Simulation summary

[revTPSS] TaSbO5 (I4mm): electron effective mass m* = 0.99 m₀